Calculated properties

Crystal	Space group	System	Functional	A(¹³C) principal value (smallest in magnitude) [MHz]	Intermediate-magnitude principal value of the ¹³C hyperfine tensor [MHz]	Largest-magnitude principal value of the ¹³C hyperfine tensor [MHz]	Core-polarization correction to the ¹³C Fermi-contact hyperfine coupling [MHz]
C	Fd-3m	Be on C's site next to O on C's site, charge -1, spin 1/2, about Cs symmetry, nucleus: C with 4 C at 1.53 to 1.55 Å, 2.33 Å from the atom with the most spin	hybrid DFT (HSE06)	32.4	32.9	44.1	-3.05
4H-SiC	P63mc	B on Si's site next to Ge on Si's site, 4H polytype, charge 0, spin 1/2, on the hexagonal site of Si and the hexagonal site of Si, about C1 symmetry, nucleus: C with 3 Si at 1.86 Å, with the most spin	hybrid DFT (HSE06)	29.2	29.2	187	-60.1
alpha-Al2O3	R-3c	C on Al's site next to Ca on Al's site, charge -1, spin 1/2, about C1 symmetry, nucleus: C with 3 O at 1.34 to 1.43 Å, part of the defect and with the most spin	hybrid DFT (HSE06)	618	620	844	-72.4